First-principles data

(111)-oriented germanium in which every top surface atom carries one H atom, etch step (*Ge)GeH(OH)2 → *GeH + Ge(OH)2(g) (Ge(OH)2 leaving), simulation box with 1.25 nm² in-plane area / r²SCAN+rVV10 / bond length d_Ge–H in the product for the bond formed in the reaction 1.54 Å